Relaxed structures from a DFT study of a regular Si-O bond near the interface of Al2O3 on 4H-SiC(0001)

They can include metastable forms and reference structures, such as a clean host or a free molecule. Learned potentials proposed many of the starting structures, and made any amorphous part.

A reaction's end (Al50C75H6O81Si75), relaxed in r2SCAN:
287
Lattice="11.0974 0 0 -0.4268 11.0892 0 0.2194 0.2714 24.2736" pbc="T T T"
C 8.169 0.781 0.118
C 10.317 3.063 0.214
C 7.307 3.73 0.209
C 4.273 4.422 0.168
C 6.477 6.64 0.219
C 0.43 8.191 0.201
C 5.578 9.613 0.175
C 0.048 0.073 0.288
C 5.167 1.5 0.306
C 3.421 7.495 0.268
C 8.669 8.897 0.255
C 2.579 10.459 0.281
C 2.204 2.32 0.37
C 1.284 5.22 0.371
C 9.451 5.963 0.419
Si 6.477 0.249 0.801
Si 8.598 2.504 0.788
Si 5.6 3.253 0.835
Si 4.732 6.173 0.76
Si 6.883 8.384 0.788
Si 0.449 1.823 0.877
Si 7.723 5.433 0.898
Si 1.696 6.999 0.862
Si 3.916 9.19 0.895
Si 0.864 9.88 0.881
Si 8.991 10.666 0.852
Si 3.484 1.056 0.975
Si 2.63 4.038 0.996
Si 10.696 4.724 1.046
Si 9.906 7.682 0.983
C 6.463 0.28 2.721
C 8.594 2.504 2.72
C 5.596 3.252 2.741
C 4.729 6.211 2.697
C 6.9 8.423 2.708
C 9.015 10.651 2.749
C 3.468 1.043 2.817
C 0.483 1.788 2.769
C 2.612 4.009 2.839
C 7.725 5.455 2.782
C 1.744 6.952 2.766
C 9.874 7.69 2.835
C 3.885 9.188 2.769
C 0.908 9.91 2.769
C 10.71 4.724 2.875
Si 1.751 0.545 3.408
Si 9.862 1.286 3.392
Si 6.886 2.012 3.362
Si 3.908 2.774 3.428
Si 8.989 4.217 3.427
Si 6.009 4.98 3.38
Si 3.041 5.744 3.408
Si 8.153 7.188 3.402
Si 5.181 7.932 3.357
Si 2.182 8.676 3.405
Si 10.292 9.425 3.412
Si 7.31 10.146 3.376
Si 4.338 10.894 3.409
Si 0.905 3.495 3.453
Si 0.054 6.463 3.454
C 1.759 0.548 5.29
C 9.866 1.283 5.295
C 6.878 2.015 5.271
C 3.9 2.763 5.309
C 0.909 3.494 5.324
C 9.001 4.228 5.311
C 6.011 4.981 5.276
C 3.042 5.727 5.298
C 0.054 6.457 5.325
C 8.153 7.195 5.293
C 5.177 7.935 5.27
C 2.187 8.674 5.295
C 10.296 9.425 5.297
C 7.308 10.147 5.279
C 4.324 10.892 5.296
Si 6.458 0.29 5.915
Si 3.468 1.036 5.921
Si 0.479 1.769 5.932
Si 8.576 2.506 5.927
Si 5.609 3.256 5.917
Si 2.619 3.998 5.931
Si 10.718 4.725 5.934
Si 7.717 5.468 5.911
Si 4.746 6.216 5.923
Si 1.764 6.949 5.935
Si 9.863 7.696 5.921
Si 6.88 8.427 5.925
Si 3.897 9.164 5.922
Si 0.91 9.914 5.913
Si 9.011 10.644 5.925
C 6.45 0.286 7.802
C 3.469 1.039 7.805
C 0.484 1.767 7.815
C 8.572 2.503 7.818
C 5.612 3.26 7.806
C 2.618 3.994 7.814
C 10.719 4.72 7.809
C 7.72 5.472 7.784
C 4.745 6.216 7.813
C 1.764 6.94 7.811
C 9.871 7.692 7.793
C 6.881 8.428 7.82
C 3.892 9.165 7.818
C 0.917 9.915 7.782
C 9.011 10.638 7.816
Si 8.147 0.771 8.448
Si 5.18 1.532 8.425
Si 2.194 2.27 8.445
Si 10.286 2.99 8.434
Si 4.327 4.489 8.439
Si 9.426 5.962 8.406
Si 0.492 8.191 8.403
Si 2.615 10.407 8.446
Si 10.729 11.124 8.433
Si 7.313 3.766 8.456
Si 1.33 5.216 8.451
Si 6.455 6.699 8.453
Si 3.459 7.441 8.468
Si 8.597 8.904 8.474
Si 5.599 9.653 8.463
C 9.413 5.937 10.245
C 0.532 8.222 10.249
C 5.182 1.545 10.299
C 10.273 2.971 10.312
C 4.326 4.482 10.336
C 1.323 5.185 10.348
C 6.453 6.699 10.34
C 10.733 11.114 10.323
C 8.133 0.753 10.351
C 2.199 2.275 10.36
C 7.322 3.783 10.385
C 3.432 7.43 10.368
C 8.628 8.872 10.379
C 5.589 9.648 10.37
C 2.62 10.425 10.357
Si 0.472 1.759 10.901
Si 8.565 2.486 10.9
Si 5.618 3.262 10.924
Si 2.62 4.003 10.946
Si 10.676 4.728 10.931
Si 4.747 6.219 10.947
Si 10.02 7.563 10.934
Si 0.915 9.885 10.935
Si 9.018 10.614 10.925
Si 6.411 0.288 10.982
Si 3.492 1.062 10.955
Si 7.77 5.546 11.022
Si 1.667 6.91 10.995
Si 6.885 8.414 10.991
Si 3.873 9.149 10.962
H -0.039 6.619 11.746
H 0.486 1.716 12.382
H 4.738 6.177 12.441
O 10.514 4.589 12.512
O 6.191 0.372 12.622
O 3.629 1.156 12.639
O 8.449 2.405 12.574
O 5.604 3.194 12.601
O 2.772 4.027 12.635
O 6.846 8.336 12.603
O 3.747 9.273 12.624
O 0.872 9.654 12.586
O 9.097 10.713 12.576
O 7.966 5.778 12.66
O 1.94 6.889 12.663
O 9.703 7.882 12.741
H 10.328 7.195 13.066
Al 4.252 10.848 13.473
Al 4 2.916 13.562
Al 7.928 7.439 13.617
Al 9.553 1.094 13.742
Al 6.888 2.341 13.737
Al 9.342 4.101 13.693
Al 2.037 8.526 13.672
Al 10.118 9.531 13.78
Al 2.579 5.474 13.925
O 10.317 2.648 14.188
O 10.489 11.185 14.442
O 7.959 1.034 14.619
O 5.126 1.952 14.638
O 7.724 3.781 14.579
O 8.621 8.937 14.648
O 2.691 10.171 14.606
O 3.939 4.421 14.733
O 2.895 7.133 14.763
O 0.418 8.744 14.773
O 2.057 1.748 14.88
Al 1.114 11.132 14.888
O 1.259 4.606 14.956
O 9.745 5.304 15.027
Al 0.716 2.856 15.067
O 5.15 10.458 15.132
O 7.535 6.83 15.277
Al 7.896 5.141 15.739
Al 6.677 11.185 15.785
Al 0.122 5.529 15.985
Al 3.819 9.629 16.069
Al 4.733 1.405 16.254
Al 8.114 8.407 16.267
Al 4.439 4.423 16.421
Al 2.838 7.188 16.513
O 10.977 2.422 16.647
O 0.971 6.914 16.648
Al 0.366 8.636 16.61
O 0.59 10.71 16.614
O 6.238 4.397 16.754
O 6.393 1.394 16.896
O 4.526 8.027 16.855
O 2.303 8.91 16.852
O 7.347 10.03 16.924
O 3.466 11.142 17.02
O 4.054 2.803 17.143
O 9.692 8.48 17.154
O 8.883 5.078 17.303
O 3.252 5.554 17.277
Al 0.232 0.97 17.571
O 0.334 4.731 17.64
Al 6.845 2.955 17.699
O 7.284 7.457 17.742
Al 10.036 3.587 17.757
Al 1.919 10.467 17.858
O 8.527 2.639 18.085
Al 5.618 7.792 18.235
O 1.846 1.125 18.38
Al 1.871 5.19 18.417
Al 8.639 6.478 18.366
O 9.654 11.241 18.542
Al 3.281 2.139 18.587
O 0.574 9.083 18.614
Al 7.111 10.328 18.704
O 5.538 9.495 18.911
Al 9.895 9.085 18.988
O 10.629 2.63 19.235
O 2.374 3.578 19.205
Al 9.146 1.476 19.403
O 6.154 3.468 19.356
O 9.82 7.243 19.419
O 2.682 10.023 19.358
O 4.6 1.197 19.474
O 5.354 6.465 19.529
O 7.364 0.831 19.556
O 8.182 9.309 19.615
O 1.688 6.455 19.684
Al 4.297 10.479 19.683
O 8.133 5.501 19.762
Al 1.778 8.431 19.83
Al 6.469 5.121 19.951
Al 1.011 2.846 20.113
Al 5.919 2.054 20.456
O 3.389 8.148 20.589
Al 9.433 6.286 20.924
O 10.204 9.707 20.937
O 1.515 1.372 21.037
Al 4.417 6.904 21.078
O 9.617 1.17 21.199
O 0.673 4.19 21.181
Al 1.501 5.82 21.43
Al 8.517 9.188 21.41
O 4.512 10.34 21.444
Al 11.153 0.266 21.483
O 1.365 9.085 21.517
O 4.421 2.56 21.599
O 3.416 5.475 21.599
O 11.018 6.847 21.734
O 8.279 7.396 21.704
O 7.205 2.344 21.79
O 6.446 5.148 21.784
O 5.731 7.888 21.855
O 9.248 4.691 22.012
Al 3.022 9.337 22.04
O 7.271 10.366 21.963
Al 2.982 1.442 22.123
Al 8.261 0.947 22.383
Al 7.657 3.958 22.521
Al -0.004 8.521 22.532
Al 5.757 9.606 22.487
Al 3.934 4.066 22.614
Al 6.884 6.788 22.569
Al 10.842 4.199 22.732
O 2.745 10.959 23.028
O 0.383 0.341 23.136
O 3.513 8.027 23.109
O 9.366 9.144 23.111
O 2.597 2.819 23.168
O 1.226 5.254 23.215
H 5.364 1.761 23.486
H 9.722 6.283 23.605

A reaction's end (Al50C75H6O81Si75), relaxed in r2SCAN:
287
Lattice="11.0974 0 0 -0.4268 11.0892 0 0.2194 0.2714 24.2736" pbc="T T T"
C 8.169 0.789 0.119
C 10.317 3.072 0.222
C 7.304 3.738 0.212
C 4.271 4.43 0.173
C 6.474 6.648 0.222
C 0.428 8.199 0.203
C 5.576 9.62 0.175
C 0.048 0.084 0.289
C 5.165 1.51 0.31
C 3.421 7.506 0.275
C 8.668 8.907 0.26
C 2.579 10.469 0.279
C 2.203 2.329 0.373
C 1.282 5.228 0.373
C 9.45 5.972 0.424
Si 6.475 0.258 0.798
Si 8.597 2.513 0.789
Si 5.598 3.263 0.839
Si 4.73 6.181 0.763
Si 6.882 8.393 0.787
Si 0.449 1.833 0.882
Si 7.721 5.442 0.9
Si 1.694 7.009 0.862
Si 3.914 9.2 0.897
Si 0.864 9.89 0.878
Si 8.991 10.676 0.852
Si 3.482 1.065 0.977
Si 2.628 4.048 0.998
Si 10.695 4.734 1.05
Si 9.905 7.692 0.985
C 6.461 0.293 2.72
C 8.591 2.518 2.724
C 5.594 3.265 2.747
C 4.727 6.221 2.703
C 6.898 8.434 2.709
C 3.464 1.055 2.822
C 0.483 1.8 2.777
C 2.609 4.021 2.844
C 7.724 5.467 2.786
C 1.742 6.963 2.771
C 9.873 7.702 2.84
C 3.882 9.2 2.772
C 0.906 9.921 2.772
C 9.015 10.665 2.752
C 10.709 4.737 2.881
Si 1.747 0.555 3.414
Si 9.86 1.3 3.392
Si 6.884 2.025 3.362
Si 3.904 2.787 3.432
Si 8.988 4.231 3.431
Si 6.01 4.993 3.385
Si 3.038 5.756 3.412
Si 8.152 7.2 3.404
Si 5.177 7.944 3.354
Si 2.178 8.688 3.407
Si 10.291 9.437 3.414
Si 7.308 10.159 3.372
Si 4.336 10.907 3.407
Si 0.902 3.509 3.459
Si 0.052 6.475 3.459
C 1.753 0.556 5.303
C 9.863 1.302 5.293
C 6.876 2.031 5.273
C 3.895 2.779 5.315
C 0.905 3.51 5.335
C 9 4.246 5.318
C 6.014 4.997 5.285
C 3.038 5.743 5.306
C 0.051 6.472 5.335
C 8.151 7.21 5.298
C 5.171 7.949 5.266
C 2.183 8.687 5.302
C 10.292 9.438 5.303
C 7.304 10.162 5.274
C 4.321 10.908 5.295
Si 6.455 0.306 5.91
Si 3.464 1.049 5.922
Si 0.473 1.784 5.936
Si 8.574 2.524 5.928
Si 5.607 3.272 5.918
Si 2.614 4.014 5.938
Si 10.713 4.743 5.947
Si 7.722 5.487 5.925
Si 4.745 6.231 5.921
Si 1.759 6.965 5.945
Si 9.86 7.71 5.928
Si 6.872 8.443 5.915
Si 3.894 9.18 5.917
Si 0.903 9.918 5.928
Si 9.007 10.665 5.917
C 6.446 0.305 7.797
C 3.463 1.051 7.804
C 0.478 1.784 7.82
C 8.571 2.528 7.819
C 5.609 3.278 7.806
C 2.613 4.012 7.825
C 10.714 4.743 7.83
C 7.732 5.495 7.808
C 4.747 6.232 7.81
C 1.758 6.957 7.831
C 9.861 7.713 7.806
C 6.867 8.446 7.805
C 3.89 9.184 7.812
C 0.907 9.912 7.812
C 9.005 10.667 7.802
Si 8.14 0.798 8.438
Si 5.175 1.548 8.421
Si 2.191 2.284 8.444
Si 10.283 3.011 8.444
Si 4.325 4.506 8.441
Si 8.574 8.94 8.437
Si 2.609 10.42 8.446
Si 10.722 11.14 8.434
Si 7.309 3.787 8.459
Si 1.324 5.231 8.468
Si 9.436 5.993 8.45
Si 6.455 6.72 8.455
Si 3.467 7.46 8.451
Si 0.472 8.186 8.451
Si 5.595 9.674 8.459
C 8.121 0.793 10.336
C 5.174 1.561 10.292
C 10.273 2.998 10.33
C 4.324 4.501 10.338
C 9.449 6.01 10.325
C 6.458 6.721 10.339
C 3.46 7.459 10.345
C 0.481 8.174 10.345
C 8.568 8.947 10.314
C 2.608 10.431 10.349
C 10.727 11.125 10.318
C 2.198 2.29 10.35
C 7.316 3.808 10.378
C 1.319 5.215 10.383
C 5.585 9.675 10.372
Si 3.484 1.071 10.947
Si 0.479 1.768 10.907
Si 8.554 2.514 10.898
Si 5.613 3.275 10.927
Si 2.622 4.011 10.95
Si 4.76 6.233 10.947
Si 8.998 10.661 10.905
Si 6.407 0.316 10.978
Si 10.673 4.737 10.971
Si 7.771 5.559 11.04
Si 1.759 6.936 10.96
Si 9.853 7.734 10.957
Si 6.869 8.438 11.003
Si 3.878 9.181 10.958
Si 0.908 9.893 10.952
H 0.531 1.712 12.378
H 4.727 6.206 12.44
O 9.077 10.722 12.541
O 6.201 0.41 12.621
O 3.62 1.153 12.621
O 8.433 2.447 12.562
O 5.587 3.179 12.598
O 2.774 4.014 12.632
O 10.513 4.673 12.56
O 1.882 6.904 12.616
O 9.742 7.91 12.611
O 6.9 8.319 12.604
O 3.763 9.28 12.615
O 0.905 9.699 12.598
O 7.949 5.745 12.666
Al 4.261 10.873 13.511
Al 3.995 2.875 13.555
Al 8.087 7.426 13.557
Al 6.877 2.286 13.712
Al 9.326 3.98 13.685
Al 2.086 8.521 13.652
Al 10.165 9.43 13.692
Al 9.565 0.994 13.771
Al 2.586 5.409 13.94
H -0.08 6.297 13.983
O 10.352 2.549 14.109
H 0.147 6.887 14.382
O 10.465 11.089 14.437
O 7.961 0.994 14.603
O 5.088 1.854 14.61
O 7.676 3.713 14.574
O 8.7 8.892 14.621
O 2.755 10.144 14.611
O 3.954 4.368 14.729
O 2.897 7.076 14.728
O 0.527 8.838 14.791
O 2.031 1.633 14.875
Al 1.087 10.994 14.877
O 1.297 4.509 14.952
Al 0.715 2.767 15.056
O 5.19 10.415 15.136
O 9.739 4.983 15.155
O 7.685 6.777 15.247
Al 7.926 5.07 15.741
Al 6.693 11.163 15.794
Al 0.155 5.478 15.929
Al 3.853 9.601 16.073
Al 8.164 8.366 16.231
Al 4.728 1.376 16.259
Al 4.44 4.395 16.421
Al 2.848 7.16 16.488
O 10.961 2.373 16.628
O 0.982 6.885 16.626
Al 0.395 8.625 16.63
O 0.598 10.671 16.638
O 6.227 4.37 16.753
O 4.546 7.987 16.822
O 6.393 1.38 16.883
O 2.332 8.879 16.865
O 7.385 10.008 16.914
O 3.496 11.104 17.036
O 4.046 2.777 17.136
O 9.719 8.464 17.151
O 3.252 5.531 17.262
O 8.826 5.041 17.367
Al 0.243 0.942 17.569
O 0.334 4.707 17.61
Al 6.853 2.938 17.691
Al 10.026 3.573 17.716
O 7.293 7.446 17.719
Al 1.941 10.453 17.86
O 8.532 2.592 18.057
Al 5.63 7.773 18.211
O 1.859 1.11 18.374
Al 1.856 5.182 18.396
Al 8.626 6.463 18.38
Al 3.278 2.136 18.591
O 0.586 9.055 18.623
O 9.674 11.215 18.557
Al 7.123 10.304 18.692
O 5.541 9.478 18.888
Al 9.902 9.07 18.98
O 10.625 2.625 19.219
O 2.369 3.574 19.2
Al 9.154 1.459 19.391
O 6.168 3.454 19.355
O 9.817 7.233 19.423
O 2.69 10.013 19.367
O 4.603 1.194 19.474
O 5.355 6.452 19.515
O 7.368 0.808 19.553
O 8.189 9.294 19.619
O 1.688 6.44 19.677
Al 4.309 10.474 19.67
O 8.12 5.518 19.8
Al 1.785 8.417 19.833
Al 6.465 5.108 19.952
Al 1.001 2.847 20.104
Al 5.923 2.043 20.454
O 3.388 8.132 20.597
Al 9.432 6.288 20.932
O 1.514 1.374 21.031
O 10.211 9.699 20.953
Al 4.426 6.891 21.061
O 9.618 1.164 21.196
O 0.671 4.184 21.185
Al 1.504 5.813 21.423
Al 8.52 9.186 21.414
O 4.52 10.332 21.433
Al 11.156 0.266 21.484
O 1.372 9.084 21.52
O 4.422 2.559 21.599
O 3.419 5.472 21.599
O 11.023 6.846 21.735
O 8.287 7.399 21.729
O 7.205 2.34 21.791
O 6.432 5.141 21.791
O 5.732 7.88 21.849
O 9.248 4.69 22.023
Al 3.03 9.336 22.034
O 7.272 10.362 21.968
Al 2.978 1.446 22.119
Al 8.263 0.945 22.378
Al 7.655 3.957 22.521
Al -0.004 8.526 22.525
Al 5.757 9.6 22.484
Al 3.94 4.067 22.613
Al 6.882 6.785 22.57
Al 10.844 4.2 22.735
O 2.755 10.965 23.026
O 0.392 0.37 23.138
O 3.523 8.044 23.119
O 9.37 9.16 23.12
O 2.6 2.822 23.171
O 1.227 5.256 23.217
H 5.358 1.774 23.49
H 9.723 6.291 23.61

A reaction's end (Al50C75H6O81Si75), relaxed in r2SCAN:
287
Lattice="11.0974 0 0 -0.4268 11.0892 0 0.2194 0.2714 24.2736" pbc="T T T"
C 8.173 0.775 0.115
C 10.32 3.052 0.199
C 7.312 3.726 0.206
C 4.278 4.415 0.161
C 6.478 6.636 0.216
C 0.43 8.185 0.192
C 8.668 8.891 0.249
C 5.578 9.607 0.172
C 0.049 0.063 0.282
C 5.17 1.491 0.298
C 3.418 7.486 0.255
C 2.577 10.453 0.283
C 2.208 2.312 0.358
C 1.283 5.21 0.351
C 9.454 5.956 0.409
Si 4.734 6.165 0.746
Si 6.481 0.242 0.792
Si 8.602 2.496 0.777
Si 5.605 3.245 0.823
Si 1.695 6.989 0.846
Si 6.884 8.379 0.778
Si 8.992 10.659 0.845
Si 0.453 1.813 0.861
Si 7.726 5.427 0.886
Si 3.916 9.181 0.884
Si 0.865 9.872 0.876
Si 3.488 1.048 0.968
Si 2.633 4.029 0.979
Si 10.699 4.713 1.028
Si 9.908 7.674 0.971
C 6.47 0.269 2.712
C 8.602 2.492 2.71
C 5.604 3.239 2.73
C 4.736 6.198 2.684
C 6.907 8.412 2.698
C 9.023 10.639 2.743
C 3.476 1.032 2.81
C 0.492 1.774 2.756
C 2.619 3.996 2.824
C 7.734 5.444 2.771
C 1.751 6.938 2.752
C 9.882 7.678 2.824
C 3.891 9.174 2.758
C 0.914 9.896 2.763
C 10.719 4.71 2.86
Si 6.896 2 3.349
Si 5.188 7.918 3.338
Si 1.759 0.531 3.397
Si 9.872 1.274 3.377
Si 3.916 2.761 3.414
Si 0.914 3.479 3.436
Si 8.999 4.204 3.411
Si 6.019 4.966 3.363
Si 3.05 5.728 3.39
Si 0.062 6.447 3.435
Si 8.162 7.176 3.385
Si 2.189 8.661 3.39
Si 10.3 9.412 3.4
Si 7.318 10.134 3.363
Si 4.347 10.882 3.395
C 5.189 7.915 5.25
C 1.772 0.529 5.283
C 9.882 1.269 5.28
C 6.893 1.998 5.26
C 3.913 2.746 5.296
C 0.926 3.473 5.31
C 9.017 4.21 5.296
C 6.026 4.962 5.259
C 3.058 5.706 5.28
C 0.069 6.437 5.309
C 8.167 7.177 5.276
C 2.2 8.655 5.281
C 10.31 9.409 5.284
C 7.321 10.131 5.265
C 4.339 10.875 5.283
Si 6.473 0.273 5.901
Si 3.483 1.019 5.907
Si 0.493 1.75 5.922
Si 8.593 2.487 5.912
Si 5.623 3.237 5.899
Si 2.634 3.978 5.917
Si 10.736 4.703 5.912
Si 7.733 5.449 5.889
Si 4.762 6.195 5.9
Si 1.782 6.927 5.909
Si 9.878 7.678 5.897
Si 6.892 8.408 5.896
Si 3.912 9.146 5.9
Si 0.924 9.893 5.902
Si 9.026 10.632 5.904
C 6.471 0.265 7.79
C 3.488 1.019 7.789
C 0.501 1.742 7.811
C 8.594 2.482 7.806
C 5.628 3.237 7.788
C 2.637 3.97 7.804
C 10.745 4.692 7.786
C 7.742 5.447 7.763
C 4.769 6.19 7.792
C 1.792 6.91 7.783
C 9.89 7.673 7.772
C 6.896 8.404 7.786
C 3.914 9.143 7.793
C 0.937 9.888 7.778
C 9.031 10.628 7.792
Si 8.168 0.751 8.44
Si 5.2 1.509 8.414
Si 2.214 2.244 8.437
Si 10.307 2.968 8.427
Si 7.328 3.738 8.43
Si 4.347 4.463 8.425
Si 1.351 5.193 8.432
Si 9.455 5.931 8.365
Si 6.479 6.676 8.422
Si 3.489 7.418 8.429
Si 0.525 8.154 8.379
Si 8.603 8.902 8.414
Si 5.62 9.629 8.44
Si 2.641 10.387 8.426
Si 10.746 11.098 8.43
C 9.463 5.921 10.207
C 0.56 8.143 10.234
C 8.156 0.735 10.346
C 5.206 1.52 10.287
C 10.295 2.953 10.318
C 7.336 3.754 10.35
C 4.346 4.455 10.325
C 1.346 5.178 10.342
C 6.49 6.669 10.314
C 3.486 7.409 10.331
C 8.613 8.894 10.31
C 5.621 9.612 10.346
C 2.653 10.398 10.321
C 10.755 11.076 10.325
C 2.22 2.249 10.352
Si 9.943 7.637 10.747
Si 3.517 1.034 10.95
Si 0.499 1.724 10.904
Si 8.573 2.469 10.894
Si 5.635 3.232 10.926
Si 2.639 3.976 10.944
Si 10.704 4.703 10.912
Si 4.784 6.185 10.924
Si 1.776 6.897 10.937
Si 3.906 9.134 10.937
Si 0.957 9.842 10.929
Si 9.038 10.604 10.945
Si 6.429 0.254 10.973
Si 7.805 5.494 10.952
Si 6.911 8.382 10.966
H 10.115 7.542 12.158
H 0.506 1.684 12.383
H 4.767 6.17 12.418
O 10.548 4.755 12.497
O 1.028 9.656 12.546
O 6.187 0.268 12.592
O 3.659 1.133 12.624
O 8.439 2.432 12.558
O 5.606 3.18 12.599
O 2.769 4.007 12.627
O 7.98 5.644 12.612
O 1.829 6.871 12.608
O 6.948 8.254 12.581
O 3.783 9.213 12.594
O 9.064 10.684 12.599
Al 4.257 10.8 13.474
Al 3.982 2.873 13.581
Al 7.827 7.165 13.586
Al 2.086 8.569 13.611
Al 9.505 1.193 13.722
Al 9.348 4.195 13.666
Al 6.868 2.412 13.828
Al 2.54 5.447 13.924
H 10.19 7.198 13.85
O 9.473 7.836 13.915
O 10.314 2.734 14.116
Al 9.794 9.622 14.094
O 10.775 0.193 14.52
O 7.922 1.111 14.604
O 7.721 3.853 14.582
O 2.753 10.156 14.587
O 5.153 1.966 14.652
O 3.931 4.426 14.72
O 2.855 7.142 14.706
O 1.987 1.67 14.788
O 0.416 9.077 14.844
O 8.15 9.546 14.922
Al 1.018 11.013 14.869
Al 0.699 2.82 15.038
O 1.244 4.592 14.958
O 9.732 5.332 15.039
O 5.207 10.393 15.065
O 7.464 6.865 15.299
Al 6.94 10.773 15.449
Al 7.872 5.165 15.796
Al 0.115 5.53 15.993
Al 3.865 9.648 16.052
Al 4.907 1.415 16.304
Al 4.446 4.444 16.409
Al 7.981 8.448 16.363
O 0.923 6.98 16.546
Al 2.807 7.228 16.47
O 10.951 2.461 16.622
Al 0.351 8.711 16.667
O 0.589 10.797 16.675
O 6.256 4.471 16.776
O 4.52 8.034 16.839
O 2.31 8.953 16.856
O 6.464 1.504 17.009
O 3.553 11.157 17.007
O 4.074 2.829 17.112
O 9.627 8.533 17.11
O 7.149 10.005 17.053
O 3.23 5.59 17.243
O 8.905 5.111 17.316
Al 0.249 1.064 17.643
Al 6.877 3.016 17.746
O 0.358 4.771 17.661
Al 10.066 3.613 17.775
O 7.236 7.432 17.775
Al 1.982 10.564 17.805
O 8.558 2.739 18.23
Al 5.572 7.815 18.261
O 1.911 1.203 18.379
Al 1.906 5.202 18.432
Al 8.614 6.492 18.387
Al 3.349 2.198 18.578
O 0.519 9.051 18.596
O 9.665 11.239 18.561
Al 6.997 10.378 18.759
Al 9.839 9.164 18.968
O 5.466 9.477 19.009
O 10.744 2.545 19.165
O 2.436 3.622 19.228
Al 9.154 1.477 19.422
O 6.128 3.506 19.384
O 9.773 7.293 19.421
O 2.616 10.065 19.351
O 4.599 1.209 19.497
O 7.349 0.869 19.634
O 5.311 6.485 19.553
O 8.128 9.358 19.621
O 1.685 6.47 19.681
Al 4.231 10.494 19.716
O 8.109 5.518 19.778
Al 1.735 8.467 19.813
Al 6.439 5.153 19.971
Al 1.078 2.834 20.1
Al 5.95 2.058 20.45
O 3.35 8.186 20.588
Al 9.415 6.315 20.921
O 10.174 9.732 20.928
O 1.539 1.367 21.048
Al 4.375 6.941 21.093
O 9.635 1.212 21.208
O 0.664 4.18 21.152
Al 1.486 5.823 21.416
Al 8.495 9.206 21.4
Al 11.163 0.275 21.476
O 1.331 9.123 21.513
O 4.471 10.367 21.474
O 4.439 2.569 21.61
O 3.4 5.49 21.607
O 11.009 6.86 21.721
O 8.257 7.416 21.705
O 7.211 2.366 21.81
O 6.433 5.167 21.803
O 5.706 7.911 21.866
O 9.247 4.706 22.007
O 7.261 10.388 21.975
Al 3.014 1.444 22.119
Al 2.987 9.346 22.051
Al 8.265 0.968 22.377
Al 7.656 3.978 22.517
Al -0.023 8.533 22.524
Al 5.743 9.629 22.481
Al 3.941 4.074 22.601
Al 6.864 6.807 22.565
Al 10.837 4.183 22.707
O 2.718 10.964 23.043
O 0.36 0.314 23.133
O 3.483 8.015 23.096
O 9.357 9.14 23.107
O 2.601 2.821 23.159
O 1.209 5.247 23.197
H 5.369 1.755 23.478
H 9.726 6.274 23.596
